{"compound": "diamond-cubic Ge", "space_group": "Fd-3m", "system": "N on Ge's site next to interstitial O, at the measured lattice, charge -1, atom: Ge with 1 O at 1.77 Å, 1 N at 1.90 Å and 2 Ge at 2.44 to 2.53 Å, 1.8 Å from the defect", "method": "r2SCAN ΔSCF", "remark": "such values missed their lab check; one k-point can split like atoms by about 0.3 eV", "Ge 2p initial-state CLS vs. defect-free bulk [eV]": 0.04, "ΔE_B(Ge 2p) due to final-state effects (vs. the pristine host) [eV]": 0.43}
{"compound": "zinc-blende SiGe", "system": "H-O pair (H_i–O_i), an ordered alloy, charge -1, atom: Ge with 1 O at 1.83 Å and 3 Si at 2.36 to 2.37 Å, 1.8 Å from the defect", "method": "r2SCAN ΔSCF", "remark": "such values missed their lab check; one k-point can split like atoms by about 0.3 eV", "Ge 2p initial-state CLS vs. defect-free bulk [eV]": -0.25, "ΔE_B(Ge 2p) due to final-state effects (vs. the pristine host) [eV]": 0.15}